{"compound": "Mg2TiSiO6", "space_group": "R3", "system": "at 3 GPa", "method": "r2SCAN0", "theoretical energy band gap [eV]": 6.21}
{"compound": "TaReS2Te2", "space_group": "P-6m2", "method": "PBE+D3(BJ)", "theoretical energy band gap [eV]": 0.00}